Compound	Space group	Functional	Result
Tl$_2$ZnBr$_4$	Pnma	r2SCAN+rVV10	formation energy -0.99 eV per atom
RaPoO3	R3c	HSE06	calculated band gap 3.02 eV